{"formula": "Si(001)/Ti₅Si₃(101̄1) heterointerface with S atoms occupying Si sites", "case": "1.69×10¹⁴ atoms/cm²", "xc": "HSE06 hybrid DFT", "remark": "another sort of site lies lower; the contact is strongly strained; a lone dopant may differ; an idealized interface; the same calculation in r2SCAN failed its lab check", "energy relative to the main interface site (in place of Si, in the interior of Si) [eV]": 2.42, "energy relative to the main interface site (in place of Si, in the third atomic layer of Si) [eV]": 1.20, "energy relative to the main interface site (in place of Si, in the interface) [eV]": 0.00, "energy relative to the main interface site (in place of Si, in the interior of Ti5Si3) [eV]": 0.46}
{"formula": "Si in place of Ge at the interface of GeO2 on Ge(111)", "case": "1.79×10¹⁴ per cm²", "xc": "HSE06 hybrid DFT", "remark": "energies inside the oxide are probably several eV too high; an idealized interface; this method failed its lab check", "energy relative to the main interface site (in place of Ge, in the interior of Ge) [eV]": 3.70, "energy relative to the main interface site (in place of Ge, in the interface) [eV]": 0.00, "energy relative to the main interface site (in place of Ge, in the interior of GeO2) [eV]": 0.03}
{"formula": "Si(001)/ZrSi₂(010) heterointerface with B atoms occupying Si sites", "case": "1.69×10¹⁴ atoms/cm²", "xc": "r2SCAN meta-GGA", "remark": "the contact is strongly strained; a lone dopant may differ; an idealized interface; this method failed its lab check", "energy relative to the main interface site (in place of Si, in the interior of ZrSi2) [eV]": 0.68}
{"formula": "chlorine interstitial defect at the interface formed by GeO₂ on the (111) face of germanium", "case": "1.79×10¹⁴ atoms/cm²", "xc": "HSE06 hybrid DFT", "remark": "another sort of site lies lower; a nearly equal site gives another shift; energies inside the insulator are largely the cost of charging the slab; an idealized interface; this method failed its lab check", "energy relative to the main interface site (as an interstitial, in the interior of Ge) [eV]": 1.52, "energy relative to the main interface site (as an interstitial, in the interface) [eV]": -0.04, "energy relative to the main interface site (in place of O, in the interface) [eV]": -0.51}
{"formula": "substitutional Mn on the Ga site at the InAs/GaSb(001) interface", "case": "1.33×10¹⁴ atoms/cm²", "xc": "r2SCAN meta-GGA", "energy relative to the main interface site (in place of Ga, in the interior of GaSb) [eV]": 0.02, "energy relative to the main interface site (in place of Ga, in the eighth atomic layer of GaSb) [eV]": 0.02, "energy relative to the main interface site (in place of Ga, in the fourth atomic layer of GaSb) [eV]": 0.04, "energy relative to the main interface site (in place of Ga, in the second atomic layer of GaSb) [eV]": 0.00}
{"formula": "Si(111)/Y₃Si₅(0001) heterointerface with C atoms occupying Si sites", "case": "1.3×10¹⁴ atoms/cm²", "xc": "HSE06 hybrid DFT", "remark": "another sort of site lies lower; an idealized interface; the same calculation in r2SCAN failed its lab check", "energy relative to the main interface site (in place of Si, in the interior of Si) [eV]": 0.06, "energy relative to the main interface site (in place of Si, in the third atomic layer of Si) [eV]": 0.00, "energy relative to the main interface site (as an interstitial, in the interface) [eV]": 0.02, "energy relative to the main interface site (in place of Si, in the interior of Y3Si5) [eV]": 0.79}
{"formula": "Be in place of Ge or Si at the interface of Si0.75Ge0.25 on Si(001)", "case": "1.69×10¹⁴ per cm²", "xc": "HSE06 hybrid DFT", "remark": "the alloy is an ordered stand-in", "energy relative to the main interface site (in place of Si, in the interior of Si) [eV]": 0.31, "energy relative to the main interface site (in place of Si, in the first atomic layer of Si0.75Ge0.25) [eV]": 0.08, "energy relative to the main interface site (in place of Si, in the second atomic layer of Si0.75Ge0.25) [eV]": 0.00, "energy relative to the main interface site (in place of Si, in the interior of Si0.75Ge0.25) [eV]": -0.05}
{"formula": "Al segregated on the Si site at the C49-TiSi₂(010)/Si(001) contact interface", "case": "1.69×10¹⁴ atoms/cm²", "xc": "HSE06 hybrid DFT", "remark": "a nearly equal site gives another shift; the contact is strongly strained; an idealized interface; the same calculation in r2SCAN failed its lab check", "energy relative to the main interface site (in place of Si, in the interior of Si) [eV]": 1.32, "energy relative to the main interface site (in place of Si, in the third atomic layer of Si) [eV]": 0.71, "energy relative to the main interface site (in place of Si, in the first atomic layer of Si) [eV]": 0.00, "energy relative to the main interface site (in place of Si, in the first atomic layer of C49-TiSi2) [eV]": 0.17, "energy relative to the main interface site (in place of Si, in the interior of C49-TiSi2) [eV]": 0.31}
{"formula": "substitutional Mg on Ge or Si sites at the Si₀.₅Ge₀.₅/Ge(001) interface", "case": "1.55×10¹⁴ atoms/cm²", "xc": "HSE06 hybrid DFT", "remark": "the alloy is an ordered stand-in", "energy relative to the main interface site (in place of Ge, in the interior of Ge) [eV]": -0.03, "energy relative to the main interface site (in place of Ge, in the third atomic layer of Ge) [eV]": 0.00, "energy relative to the main interface site (in place of Ge, in the second atomic layer of Ge) [eV]": 0.01, "energy relative to the main interface site (in place of Si, in the interior of Si0.5Ge0.5) [eV]": 0.39}
{"formula": "bromine interstitial defect at the interface formed by Si₀.₅Ge₀.₅ on the (110) face of silicon", "case": "1.19×10¹⁴ atoms/cm²", "xc": "r2SCAN meta-GGA", "remark": "another sort of site lies lower; the alloy is an ordered stand-in", "energy relative to the main interface site (in place of Si, in the interior of Si0.5Ge0.5) [eV]": -0.14, "energy relative to the main interface site (as an interstitial, in the interior of Si0.5Ge0.5) [eV]": -0.02}
{"formula": "C in place of Ge at the interface of PdGe(001) on Ge(111)", "case": "1.2×10¹⁴ per cm²", "xc": "r2SCAN meta-GGA", "remark": "another sort of site lies lower; an idealized interface; this method failed its lab check", "energy relative to the main interface site (in place of Ge, in the interior of Ge) [eV]": 0.56, "energy relative to the main interface site (in place of Ge, in the sixth atomic layer of Ge) [eV]": 0.52, "energy relative to the main interface site (in place of Ge, in the third atomic layer of Ge) [eV]": 0.31, "energy relative to the main interface site (in place of Ge, in the second atomic layer of Ge) [eV]": 0.12, "energy relative to the main interface site (in place of Ge, in the first atomic layer of Ge) [eV]": 0.00, "energy relative to the main interface site (in place of Ge, in the interior of PdGe) [eV]": 2.03}
{"formula": "interstitial fluorine segregated at the Y₃Si₅(0001)/Si(111) interface", "case": "1.3×10¹⁴ atoms/cm²", "xc": "r2SCAN meta-GGA", "remark": "an idealized interface; this method failed its lab check", "energy relative to the main interface site (as an interstitial, in the interior of Si) [eV]": 3.50, "energy relative to the main interface site (as an interstitial, in the interface) [eV]": 0.00, "energy relative to the main interface site (as an interstitial, in the interior of Y3Si5) [eV]": 1.01}
{"formula": "interstitial Cu at the AlAs/GaAs(001) interface", "case": "1.56×10¹⁴ atoms/cm²", "xc": "r2SCAN meta-GGA", "energy relative to the main interface site (as an interstitial, in the interior of GaAs) [eV]": 0.16, "energy relative to the main interface site (as an interstitial, in the interface) [eV]": 0.00, "energy relative to the main interface site (as an interstitial, in the interior of AlAs) [eV]": 0.00}
{"formula": "Si(111)/NiSi(101) heterointerface with S atoms occupying Si sites", "case": "1.95×10¹⁴ atoms/cm²", "xc": "HSE06 hybrid DFT", "remark": "an idealized interface; the same calculation in r2SCAN failed its lab check", "energy relative to the main interface site (in place of Si, in the interior of Si) [eV]": 3.26, "energy relative to the main interface site (in place of Si, in the third atomic layer of Si) [eV]": 2.44, "energy relative to the main interface site (in place of Si, in the first atomic layer of NiSi) [eV]": 0.00, "energy relative to the main interface site (in place of Si, in the interior of NiSi) [eV]": 2.61}
{"formula": "boron occupying Ge or Si lattice sites at the interface of Si₀.₅Ge₀.₅ on (001)-oriented silicon", "case": "1.69×10¹⁴ atoms/cm²", "xc": "r2SCAN meta-GGA", "remark": "the alloy is an ordered stand-in", "energy relative to the main interface site (in place of Si, in the second atomic layer of Si0.5Ge0.5) [eV]": 0.01, "energy relative to the main interface site (in place of Ge, in the interior of Si0.5Ge0.5) [eV]": -0.04, "energy relative to the main interface site (in place of Si, in the interior of Si0.5Ge0.5) [eV]": -0.05}
{"formula": "Ge in place of Si at the interface of SiO2 on Si(111), abrupt model", "case": "1.95×10¹⁴ per cm²", "xc": "r2SCAN meta-GGA", "remark": "energies inside the oxide are probably several eV too high; an idealized interface; this method failed its lab check", "energy relative to the main interface site (in place of O, in the interior of SiO2) [eV]": 3.13}
{"formula": "Be in place of Ga at the interface of Au(001) on GaAs(001)", "case": "1.56×10¹⁴ per cm²", "xc": "r2SCAN meta-GGA", "remark": "a nearly equal site gives another shift; an idealized interface; this method failed its lab check on Si and Ge", "energy relative to the main interface site (in place of Ga, in the interior of GaAs) [eV]": 0.39, "energy relative to the main interface site (in place of Ga, in the seventh atomic layer of GaAs) [eV]": 0.27, "energy relative to the main interface site (in place of Ga, in the third atomic layer of GaAs) [eV]": 0.00, "energy relative to the main interface site (in place of Ga, in the first atomic layer of GaAs) [eV]": 0.03}
{"formula": "Ge on (110) Si with Sn substitution for either Ge or Si at the interface", "case": "1.59×10¹⁴ atoms/cm²", "xc": "r2SCAN meta-GGA", "energy relative to the main interface site (in place of Si, in the interior of Si) [eV]": 0.00, "energy relative to the main interface site (in place of Si, in the fifth atomic layer of Si) [eV]": 0.00, "energy relative to the main interface site (in place of Si, in the third atomic layer of Si) [eV]": 0.00, "energy relative to the main interface site (in place of Si, in the second atomic layer of Si) [eV]": 0.02, "energy relative to the main interface site (in place of Si, in the first atomic layer of Si) [eV]": 0.02, "energy relative to the main interface site (in place of Ge, in the first atomic layer of Ge) [eV]": 0.01}
{"formula": "S segregated on the Si site at the C49-TiSi₂(021)/Si(110) contact interface", "case": "1.19×10¹⁴ atoms/cm²", "xc": "HSE06 hybrid DFT", "remark": "another sort of site lies lower; the contact is strongly strained; an idealized interface; the same calculation in r2SCAN failed its lab check", "energy relative to the main interface site (in place of Si, in the interior of Si) [eV]": 2.40, "energy relative to the main interface site (in place of Si, in the third atomic layer of Si) [eV]": 1.38, "energy relative to the main interface site (in place of Si, in the first atomic layer of Si) [eV]": 0.02, "energy relative to the main interface site (as an interstitial, in the interface) [eV]": -1.09, "energy relative to the main interface site (in place of Si, in the fourth atomic layer of C49-TiSi2) [eV]": 0.00, "energy relative to the main interface site (in place of Si, in the interior of C49-TiSi2) [eV]": 1.34}
{"formula": "P-for-Ge or P-for-Si substitution at the heterointerface of SiO₂ on (001)-oriented Si₀.₅Ge₀.₅", "case": "1.62×10¹⁴ atoms/cm²", "xc": "r2SCAN meta-GGA", "remark": "energies inside the oxide are probably several eV too high; an idealized interface; this method failed its lab check", "energy relative to the main interface site (in place of Si, in the interior of Si0.5Ge0.5) [eV]": 0.34, "energy relative to the main interface site (in place of Ge, in the interior of Si0.5Ge0.5) [eV]": 0.25, "energy relative to the main interface site (in place of Ge, in the sixth atomic layer of Si0.5Ge0.5) [eV]": 0.26, "energy relative to the main interface site (in place of Ge, in the third atomic layer of Si0.5Ge0.5) [eV]": 0.32, "energy relative to the main interface site (in place of Ge, in the second atomic layer of Si0.5Ge0.5) [eV]": 0.00, "energy relative to the main interface site (in place of Si, in the second atomic layer of Si0.5Ge0.5) [eV]": 0.18}
{"formula": "As segregated on the Si site at the C49-TiSi₂(010)/Si(001) contact interface", "case": "1.69×10¹⁴ atoms/cm²", "xc": "HSE06 hybrid DFT", "remark": "the contact is strongly strained; an idealized interface; the same calculation in r2SCAN failed its lab check", "energy relative to the main interface site (in place of Si, in the interior of Si) [eV]": 1.49, "energy relative to the main interface site (in place of Si, in the third atomic layer of Si) [eV]": 0.99, "energy relative to the main interface site (in place of Si, in the first atomic layer of C49-TiSi2) [eV]": 0.00, "energy relative to the main interface site (in place of Si, in the interior of C49-TiSi2) [eV]": 1.39}
{"formula": "NiSi₂(111)/Si(111) interface (type B) with interstitial F", "case": "1.95×10¹⁴ atoms/cm²", "xc": "HSE06 hybrid DFT", "remark": "another sort of site lies lower; an idealized interface; the same calculation in r2SCAN failed its lab check", "energy relative to the main interface site (as an interstitial, in the interior of Si) [eV]": 0.80, "energy relative to the main interface site (as an interstitial, in the interface) [eV]": 0.00, "energy relative to the main interface site (as an interstitial, in the interior of NiSi2) [eV]": 2.06}
{"formula": "substitutional Te on the As site at the In₀.₅Al₀.₅As/In₀.₅Ga₀.₅As(001) interface", "case": "1.44×10¹⁴ atoms/cm²", "xc": "HSE06 hybrid DFT", "energy relative to the main interface site (in place of As, in the interior of In0.5Ga0.5As) [eV]": -0.06, "energy relative to the main interface site (in place of As, in the third atomic layer of In0.5Ga0.5As) [eV]": 0.00, "energy relative to the main interface site (in place of As, in the first atomic layer of In0.5Ga0.5As) [eV]": 0.06, "energy relative to the main interface site (in place of As, in the interior of In0.5Al0.5As) [eV]": 0.21}
{"formula": "MoSi₂(110)/Si(111) junction with Co replacing Mo at the interface", "case": "1.95×10¹⁴ atoms/cm²", "xc": "HSE06 hybrid DFT", "remark": "the contact is strongly strained; an idealized interface; the same calculation in r2SCAN failed its lab check", "energy relative to the main interface site (in place of Mo, in the second atomic layer of MoSi2) [eV]": 0.00}
{"formula": "O interstitial at the CoSi₂(110)/Si(110) interface", "case": "1.59×10¹⁴ atoms/cm²", "xc": "HSE06 hybrid DFT", "remark": "the contact is strongly strained; this method puts another site lower; an idealized interface; the same calculation in r2SCAN failed its lab check", "energy relative to the main interface site (as an interstitial, in the interior of Si) [eV]": 0.06, "energy relative to the main interface site (as an interstitial, in the interface) [eV]": -0.08, "energy relative to the main interface site (as an interstitial, in the interior of CoSi2) [eV]": 1.32}
{"formula": "Ge on (001) Si with In substitution for either Ge or Si at the interface", "case": "1.69×10¹⁴ atoms/cm²", "xc": "HSE06 hybrid DFT", "energy relative to the main interface site (in place of Si, in the interior of Si) [eV]": 0.58, "energy relative to the main interface site (in place of Ge, in the second atomic layer of Ge) [eV]": 0.00, "energy relative to the main interface site (in place of Ge, in the interior of Ge) [eV]": -0.07}
{"formula": "substitutional La on the Ni site at the NiSi₂(001)/Si(001) interface", "case": "1.69×10¹⁴ atoms/cm²", "xc": "HSE06 hybrid DFT", "remark": "another sort of site lies lower; a lone dopant may differ; an idealized interface; the same calculation in r2SCAN failed its lab check", "energy relative to the main interface site (as an interstitial, in the interface) [eV]": -0.80, "energy relative to the main interface site (in place of Ni, in the interface) [eV]": 0.00, "energy relative to the main interface site (in place of Ni, in the interior of NiSi2) [eV]": 3.38}
{"formula": "Ge(111)/NiGe(101) heterointerface with S atoms occupying Ge sites", "case": "1.79×10¹⁴ atoms/cm²", "xc": "HSE06 hybrid DFT", "remark": "an idealized interface; the same calculation in r2SCAN failed its lab check", "energy relative to the main interface site (in place of Ge, in the interior of Ge) [eV]": 3.01, "energy relative to the main interface site (in place of Ge, in the third atomic layer of Ge) [eV]": 2.39, "energy relative to the main interface site (in place of Ge, in the first atomic layer of NiGe) [eV]": 0.00, "energy relative to the main interface site (in place of Ge, in the interior of NiGe) [eV]": 1.68}
{"formula": "Se in place of Ge or Si at the interface of Ti5Si3(0001) on Si0.5Ge0.5(111)", "case": "1.88×10¹⁴ per cm²", "xc": "r2SCAN meta-GGA", "remark": "another sort of site lies lower; the contact is strongly strained; a lone dopant may differ; an idealized interface; this method failed its lab check", "energy relative to the main interface site (in place of Ge, in the interior of Si0.5Ge0.5) [eV]": 2.50, "energy relative to the main interface site (in place of Si, in the interior of Si0.5Ge0.5) [eV]": 2.56, "energy relative to the main interface site (in place of Si, in the sixth atomic layer of Si0.5Ge0.5) [eV]": 2.42, "energy relative to the main interface site (in place of Ge, in the third atomic layer of Si0.5Ge0.5) [eV]": 1.24, "energy relative to the main interface site (in place of Ge, in the first atomic layer of Si0.5Ge0.5) [eV]": 0.34, "energy relative to the main interface site (in place of Si, in the first atomic layer of Ti5Si3) [eV]": 0.49}
{"formula": "H interstitial at the CoSi₂(110)/Si(110) interface", "case": "1.59×10¹⁴ atoms/cm²", "xc": "r2SCAN meta-GGA", "remark": "the contact is strongly strained; an idealized interface; this method failed its lab check", "energy relative to the main interface site (as an interstitial, in the interior of Si) [eV]": 1.69, "energy relative to the main interface site (as an interstitial, in the interface) [eV]": 0.00, "energy relative to the main interface site (as an interstitial, in the interior of CoSi2) [eV]": 0.87}
{"formula": "interstitial Cl at the In₀.₅Al₀.₅As/In₀.₅Ga₀.₅As(001) interface", "case": "1.44×10¹⁴ atoms/cm²", "xc": "r2SCAN meta-GGA", "energy relative to the main interface site (as an interstitial, in the interior of In0.5Ga0.5As) [eV]": 0.18, "energy relative to the main interface site (as an interstitial, in the interface) [eV]": 0.00, "energy relative to the main interface site (as an interstitial, in the interior of In0.5Al0.5As) [eV]": 0.06}
{"formula": "interstitial Na at the Ge/Si(001) interface", "case": "1.69×10¹⁴ atoms/cm²", "xc": "r2SCAN meta-GGA", "energy relative to the main interface site (as an interstitial, in the interior of Si) [eV]": 0.29, "energy relative to the main interface site (as an interstitial, in the interface) [eV]": 0.00, "energy relative to the main interface site (as an interstitial, in the interior of Ge) [eV]": 0.08}